Q: What does PBEsol (partly with r²SCAN force constants) + T-matrix and Boltzmann transport give for cobalt in an interstitial position in zinc-blende boron phosphide (space group F-43m) (charge state +1, 2 unpaired electrons, free-carrier scattering neglected, defect concentration 1 × 10²⁰ cm⁻³, T = 300 K, RTA) (remark: the same calculation in r2SCAN missed its lab check on dopants that give free carriers; leaves out scattering by the defect's spin or reorientation; from a small supercell, whose images affect the defect strongly)?
A: The ν at 50% cumulative κL is 3.3 THz and the cutoff phonon mean free path for 50% accumulation of κ_lat is 500 nm.